Calculated properties

crystal; symmetry; system; functional; remark; result
ZnO (zinc oxide); P3m1, #156; silver dopant on a zinc site (Ag_Zn) (site 6 of 6), 16.7% Ag substitution; PBEsol+SOC; -; "M_tot per cell 0.993 Bohr magnetons; maximum local spin moment 0.461 Bohr magnetons; magnitude of the largest atomic orbital magnetic moment 0.077 Bohr magnetons"
MgCd3Te4; Pmm2, #25; manganese dopant on a cadmium site (Mn_Cd) (site 1 of 2), on 1 of 12 sublattice sites; DFT (PBEsol); -; "M_tot per cell 5 Bohr magnetons; maximum local spin moment 4.270 Bohr magnetons"
MgV2ZrO6; R3, #146; neutral fluorine interstitial (F_i), simulation box of 40 atoms; vdW-DF-cx; -; "M_tot per cell 15 Bohr magnetons; maximum local spin moment 1.759 Bohr magnetons"
orthorhombic vanadium pentoxide; Pmmn, #59; manganese dopant on a vanadium site (Mn_V), on 1 of 8 sublattice sites; PBEsol+U; -; "M_tot per cell 2 Bohr magnetons; maximum local spin moment 2.033 Bohr magnetons"
MgFe2O4 (magnesium ferrite); P2/m, #10; tin dopant on an iron site (Sn_Fe), on 1 of 8 sublattice sites; r2SCAN meta-GGA; -; "M_tot per cell 4 Bohr magnetons; maximum local spin moment 3.686 Bohr magnetons"
SrCu3O4; Cmmm, #65; indium dopant on a copper site (In_Cu) (site 1 of 2), on 1 of 12 sublattice sites; DFT (PBEsol); doubtful; M_tot per cell 1.615 Bohr magnetons
Al3As2Sb; P63mc, #186; tin dopant on an arsenic site (Sn_As) (site 1 of 2), on 1 of 16 sublattice sites; DFT-LDA; doubtful: the k-mesh, or the interpolation on it, may be too coarse; "M_tot per cell 0.000 Bohr magnetons; maximum local spin moment 0.000 Bohr magnetons"
Ba2PI; R-3m; neutral Ba vacancy, 28-atom cell; TM; -; "M_tot per cell 2 Bohr magnetons; maximum local spin moment 0.219 Bohr magnetons"
La4Zr3O12; R-3; neutral Zr vacancy (site 1 of 2), 38-atom cell; DFT (PBEsol); -; "M_tot per cell 4 Bohr magnetons; maximum local spin moment 0.556 Bohr magnetons"
AgNi2VS4; P-42m, #111; cadmium dopant on a vanadium site (Cd_V), on 1 of 4 sublattice sites; HSE06 hybrid DFT; -; "M_tot per cell 11 Bohr magnetons; maximum local spin moment 1.333 Bohr magnetons"
Ba3Au2Zn2As4; P-3m1; Mg substituting for Au, 1 in 6; HSE06 hybrid DFT; doubtful; "M_tot per cell 0.001 Bohr magnetons; maximum local spin moment 0.001 Bohr magnetons"
CaV2O6; C2/m; Cd substituting for V, 1 in 6; DFT (PBEsol); -; "M_tot per cell 3 Bohr magnetons; maximum local spin moment 1.012 Bohr magnetons"
Mn3GeSn2; P6/mmm, #191; magnesium dopant on a tin site (Mg_Sn), on 1 of 12 sublattice sites; DFT-LDA; doubtful; M_tot per cell 39.99 Bohr magnetons
KSrNb2O6F; Immm, #71; neutral oxygen vacancy (V_O) (site 2 of 4), simulation box of 44 atoms; r2SCAN meta-GGA; doubtful: the moment doesn't fit the electron count, so bands are partly filled on this k-mesh; "M_tot per cell 1.778 Bohr magnetons; maximum local spin moment 0.169 Bohr magnetons"
kusachiite (copper bismuth oxide); -; platinum dopant on a copper site (Pt_Cu), on 1 of 4 sublattice sites; TASK; not the ground state; "M_tot per cell 2.999 Bohr magnetons; maximum local spin moment 0.624 Bohr magnetons"
4H-silicon carbide; P63mc, #186; silver dopant on a silicon site (Ag_Si) (site 1 of 2), 6.25% Ag substitution; r2SCAN meta-GGA; doubtful: the moment doesn't fit the electron count, so bands are partly filled on this k-mesh; "M_tot per cell 1.433 Bohr magnetons; maximum local spin moment 0.226 Bohr magnetons"